DFT results

compound, case, functional, remark, electric quadrupole coupling constant C_Q of the O-17 nucleus [MHz], asymmetry ηQ of the quadrupole coupling tensor
low-density amorphous InGaZnO₄ (5.53 g/cm³), "O atom (bonded to 1 In, 1 Ga and 1 Zn; 3.66 Å from the defect) at an O vacancy (charge +2; the missing O was bonded to 1 In, 1 Ga and 1 Zn; nearest metals Ga at 1.8 Å, Zn at 1.8 Å, In at 2.2 Å, Zn at 2.8 Å and Zn at 3.3 Å)", r2SCAN, "such values missed their lab check; a learned potential made the glass; the sign means little, as η is near 1", -3.67, 0.98